First-principles data

| compound | symmetry | system | functional | result |
|---|---|---|---|---|
| ZnO | - | Au-on-Zn substitution (AuZn), charge -1, Au relaxed off the site | r2SCAN | Au–O distance (3rd to 4th nearest O among the neighbors of Au and of its initial site) 2.62 Å; k$_{stretch}$(Au–O) for the 3rd–4th closest O to Au among those adjacent to it or to its initial site 1.0 eV/Å² |
| rhombohedral ZnInGaO$_4$ | R3m, #160 | Au-on-Ga substitution (AuGa), ordered model, neutral | r2SCAN | distance between Au and its 2 nearest O neighbours 2.00 Å; k$_{stretch}$(Au–O) for the 2 nearest O atoms 13.9 eV/Å²; gold–oxygen separation for the 3rd to 4th closest neighbouring oxygen atoms 2.04 Å; Au–O bond-stretching force constant k (3rd–4th closest O atoms) 10.6 eV/Å²; d(Au–O) for the 5th nearest O atom 2.41 Å; Au–O stretching force constant for the 5th nearest O atom 1.3 eV/Å² |
| beta-Ga$_2$O$_3$ | C2/m, #12 | Au-on-Ga substitution (AuGa), octahedral Ga site, charge +2 | PBEsol | nearest-neighbor Au–O distance 1.99 Å; Au–O stretching force constant for the nearest O atom 15.3 eV/Å²; gold–oxygen separation for the 2nd through 4th closest neighboring oxygen atoms 2.00 Å; bond-stretching force constant between gold and each of its 2nd to 4th closest oxygen atoms 14.1 eV/Å²; interatomic distance r between Au and its 5th–6th closest O atoms 2.02 Å; bond-stretching force constant k between Au and its 5th through 6th closest O atoms 12.1 eV/Å² |
| MgO | - | Au-on-Mg substitution (AuMg), charge +1, 2 unpaired electrons | r2SCAN | distance between Au and its 6 nearest O neighbours 2.18 Å; k$_{stretch}$(Au–O) for the 6 nearest O atoms 7.5 eV/Å² |